cubic AlAs (110)/cubic ZnGa<sub>2</sub>O<sub>4</sub> (110) junction; r2SCAN+rVV10 with HSE06 band edges; barrier height for holes going from AlAs to ZnGa<sub>2</sub>O<sub>4</sub>: 2.78 eV; barrier height for electrons going from ZnGa<sub>2</sub>O<sub>4</sub> to AlAs: 0.341 eV
InOCl on HfS2; r2SCAN+rVV10 with HSE06 band edges (remark: this method failed a lab check: barrier for holes); barrier height for holes going from HfS<sub>2</sub> to InOCl: 1.82 eV